Simulation summary

Within r2SCAN meta-GGA, tetragonal GaCuMg4 (I422, No. 97) (biaxially strained by -3% in the (100) plane) is found to have a softest optical mode frequency at q = 0 (negative if unstable) of 106.8 cm⁻¹.
Within HISS, Ti2Mg (I4/mmm) is found to have a softest optical mode frequency at q = 0 (negative if unstable) of 153.7 cm⁻¹.
Sc3Bi2Se (Immm) was studied in HSEsol, where its softest optical mode frequency at q = 0 (negative if unstable) equals 50.61 cm⁻¹.
monoclinic CdZnPd10 (C2/m, No. 12) was studied in r2SCAN meta-GGA, where its softest optical mode frequency at q = 0 (negative if unstable) equals 86.05 cm⁻¹.
triclinic Zn2SiSeS3 (P1, No. 1) was studied in PET-OMAD-S (machine-learned potential), where its softest optical mode frequency at q = 0 (negative if unstable) equals 88.27 cm⁻¹.
Within DFT (PBEsol), tetragonal Fe2CrCSn (P4/mmm, No. 123) (+3% [001] uniaxial strain, lateral dimensions fixed) is found to have a softest optical mode frequency at q = 0 (negative if unstable) of 79.34 cm⁻¹.
Within r2SCAN meta-GGA, orthorhombic CuNiRhZr (Pmmm, No. 47) (+4.5% [001] uniaxial strain, lateral dimensions fixed) is found to have a softest optical mode frequency at q = 0 (negative if unstable) of 133.5 cm⁻¹.
Within DFT (PBEsol), orthorhombic PtSiS (Pca21, No. 29) (5 GPa) is found to have a softest optical mode frequency at q = 0 (negative if unstable) of 120.2 cm⁻¹, an orientationally averaged electronic relative permittivity εr,∞ of 14.71 and a polarization-averaged long-wavelength refractive index of 3.836.
tetragonal RhRuCa2Ge2 (P-4m2, No. 115) was studied in DFT (PBEsol), where its softest optical mode frequency at q = 0 (negative if unstable) equals 136.7 cm⁻¹, its ρph(300 K) in the ab plane equals 38.50 μΩ cm, its phonon-limited resistivity along the c axis at 300 K equals 58.20 μΩ cm, its EPC constant λ equals 0.262 and its 300 K electron mean free path equals 5.173 nm.
rhombohedral PtCuF6 (R-3, No. 148) (+2% [0001] uniaxial strain, lateral dimensions fixed) was studied in SevenNet-0 (machine-learned potential), where its softest optical mode frequency at q = 0 (negative if unstable) equals 90.78 cm⁻¹.
Within HSE06 hybrid DFT, tetragonal GaRhNa (P4/nmm, No. 129) is found to have a softest optical mode frequency at q = 0 (negative if unstable) of 107.7 cm⁻¹.
Within DFT (PBEsol), tetragonal Al2GaInSb4 (I-4, No. 82) is found to have a softest optical mode frequency at q = 0 (negative if unstable) of 49.36 cm⁻¹.